Simulation summary

Task: estimate the DFT (r2SCAN) result for the (0001) face of hexagonal GaInO3 (a half layer of GaO termination above O, from the bulk band edges).
Answer: ionization energy 7.21 eV

Q: What does DFT (r2SCAN) give for the (110) face of MgO6RhSr2 (I4/m, #87) (O termination above MgRhO2, from the bulk band edges)?
A: The ionization energy is 6.04 eV.

Q: What does DFT (r2SCAN) give for the (010) face of H2KNO3S (Pbcm, #57) (2 O termination above 2 H, from the bulk band edges)?
A: The ionization energy is 7.46 eV.

Task: estimate the DFT (r2SCAN) result for the (20-1) face of B36CSi9Y2 (Cm, #8) (a half layer of Y termination above Si, from the bulk band edges).
Answer: ionization energy 4.77 eV

Q: What does hybrid DFT (HSE06) give for the (241) face of Ca3MgTe4 (Cmmm, #65) (CaMgTe2 (out of Ca3MgTe4) termination above Ca3MgTe4, from the bulk band edges)?
A: The ionization energy is 5.18 eV.

Task: estimate the hybrid DFT (HSE06) result for the (010) face of CaCu4O8Sr3 (Pmmm, #47) (Sr3CaO4 termination above Cu4O4, from the bulk band edges).
Answer: ionization energy 3.95 eV

Q: What does DFT (r2SCAN) give for the (111) surface of Bi3RuO7 (C2221) (ending in O (out of Bi2O) over O, from the bulk band edges)?
A: The ionization energy is 5.37 eV.

Task: estimate the DFT (r2SCAN) result for the (101) surface of SrMgSbF (P4/nmm) (ending in Sr over MgF, from the bulk band edges).
Answer: ionization energy 3.24 eV

Task: estimate the DFT (r2SCAN) result for the (10-11) surface of KLuS2 (R-3m) (ending in half a plane of K over S, from the bulk band edges).
Answer: ionization energy 4.57 eV

Task: estimate the hybrid DFT (HSE06) result for the (001) surface of ScAsS3 (Pnma) (ending in S over As, from the bulk band edges).
Answer: ionization energy 6.47 eV

Task: estimate the hybrid DFT (HSE06) result for the (110) surface of AgHg2InS4 (I-42m) (ending in AgInS2 over Hg2S2, from the bulk band edges).
Answer: ionization energy 6.04 eV

Q: What does r²SCAN+U give for the (021) face of CoO6Pt3 (Cmmm, #65) (2 O termination above O, from the bulk band edges)?
A: The ionization energy is 5.62 eV.